DFT results

## yttrium aluminum tantalum oxide (Y2AlTaO7) (space group P21)
r2SCAN, static, by perturbation theory results
static powder SHG coefficient: 0.82 pm/V
static SHG coefficient d for parallel polarizations in the optimal direction: 1.52 pm/V

## WAlO3F3 (space group R3)
r2SCAN, static, by perturbation theory results
static powder SHG coefficient: 1.02 pm/V
static SHG coefficient d for parallel polarizations in the optimal direction: 2.15 pm/V

## yttrium aluminum niobium oxide (Y2AlNbO7) (space group Cm)
r2SCAN, static, by perturbation theory results
static powder SHG coefficient: 1.64 pm/V
static SHG coefficient d for parallel polarizations in the optimal direction: 3.65 pm/V

## Mo3O9·H2O (space group Cm)
r2SCAN, static, by perturbation theory results
static powder SHG coefficient: 23.94 pm/V
static SHG coefficient d for parallel polarizations in the optimal direction: 35.17 pm/V

## LiNbO3-type zinc metatitanate
r2SCAN, static, by perturbation theory results
static powder SHG coefficient: 10.91 pm/V
static SHG coefficient d for parallel polarizations in the optimal direction: 25.50 pm/V

## rubidium aluminum titanium oxide (RbAlTiO4) (space group Pmm2)
r2SCAN, static, by perturbation theory results
static powder SHG coefficient: 1.77 pm/V
static SHG coefficient d for parallel polarizations in the optimal direction: 2.64 pm/V

## SrTeO3 (space group R3c)
r2SCAN, static, by perturbation theory results
static powder SHG coefficient: 8.48 pm/V
static SHG coefficient d for parallel polarizations in the optimal direction: 10.96 pm/V

## RbBS2 (space group R3m)
r2SCAN, static, by perturbation theory results
static powder SHG coefficient: 6.32 pm/V
static SHG coefficient d for parallel polarizations in the optimal direction: 9.14 pm/V

## Sr2TeO3Br2 (space group P1)
r2SCAN, static, by perturbation theory results
static powder SHG coefficient: 2.12 pm/V
static SHG coefficient d for parallel polarizations in the optimal direction: 3.30 pm/V

## Ag2ZnCl4 (space group Pmn21)
r2SCAN, static, by perturbation theory results
static powder SHG coefficient: 1.13 pm/V
static SHG coefficient d for parallel polarizations in the optimal direction: 1.69 pm/V

## potassium dihydrogen arsenate (KH2AsO4) (space group Fdd2)
r2SCAN, static, by perturbation theory results
static powder SHG coefficient: 0.39 pm/V
static SHG coefficient d for parallel polarizations in the optimal direction: 0.68 pm/V

## Rb2(IO3)(NO3) (space group Cm)
r2SCAN, static, by perturbation theory results
static powder SHG coefficient: 5.00 pm/V
maximum co-polarised NLO coefficient d in the static limit: 7.83 pm/V

## ZrLi2TeO6 (space group R3)
r2SCAN, static, by perturbation theory results
static powder SHG coefficient: 1.68 pm/V
static SHG coefficient d for parallel polarizations in the optimal direction: 2.98 pm/V

## Al(SeO3)F (space group P3)
r2SCAN, static, by perturbation theory results
static powder SHG coefficient: 1.12 pm/V
static SHG coefficient d for parallel polarizations in the optimal direction: 1.86 pm/V

## Li2CdSiTe4 (space group I-4)
r2SCAN, static, by perturbation theory results
static powder SHG coefficient: 32.31 pm/V
maximum co-polarised NLO coefficient d in the static limit: 44.14 pm/V

## NbMoO6H (space group Pc)
r2SCAN, static, by perturbation theory results
static powder SHG coefficient: 19.06 pm/V
static SHG coefficient d for parallel polarizations in the optimal direction: 35.97 pm/V

## clinobarylite (Be2BaSi2O7)
r2SCAN, static, by perturbation theory results
static powder SHG coefficient: 0.48 pm/V
static SHG coefficient d for parallel polarizations in the optimal direction: 0.84 pm/V

## Ga2KI3Br4 (space group P1)
r2SCAN, static, by perturbation theory results
static powder SHG coefficient: 6.49 pm/V
static SHG coefficient d for parallel polarizations in the optimal direction: 10.11 pm/V

## lithium zinc vanadate (LiZnVO4) (space group Pc)
r2SCAN, static, by perturbation theory results
static powder SHG coefficient: 3.26 pm/V
static SHG coefficient d for parallel polarizations in the optimal direction: 5.26 pm/V

## RbTiO4B (space group P3)
r2SCAN, static, by perturbation theory results
static powder SHG coefficient: 9.36 pm/V
static SHG coefficient d for parallel polarizations in the optimal direction: 14.68 pm/V

## TiLi6Si2O9 (space group Cmc21)
r2SCAN, static, by perturbation theory results
static powder SHG coefficient: 1.09 pm/V
static SHG coefficient d for parallel polarizations in the optimal direction: 2.67 pm/V

## zinc tellurite (ZnTeO3) (space group P63)
r2SCAN, static, by perturbation theory results
static powder SHG coefficient: 2.25 pm/V
static SHG coefficient d for parallel polarizations in the optimal direction: 2.68 pm/V

## sodium niobium molybdenum oxide (NaNbMoO6) (space group P21)
r2SCAN, static, by perturbation theory results
static powder SHG coefficient: 19.20 pm/V
static SHG coefficient d for parallel polarizations in the optimal direction: 31.10 pm/V

## potassium tantalum vanadium oxide (K3Ta3V2O14) (space group P31m)
r2SCAN, static, by perturbation theory results
static powder SHG coefficient: 9.26 pm/V
static SHG coefficient d for parallel polarizations in the optimal direction: 12.09 pm/V